DFT results

| Crystal | Space group | System | Theory | Remark | Surface energy [J/m²] |
|---|---|---|---|---|---|
| La3IrGe2(102) | Pnma | - | PBEsol | - | 0.99 |
| ScZn11Al | C2/m | (021) surface | r2SCAN | - | 1.02 |
| Li2In2GeSe6(110) | Cc | - | r²SCAN+rVV10 | perhaps lowered by a distortion | 0.43 |
| LiSnTe2(22-1) | C2/c | - | r2SCAN | - | 0.28 |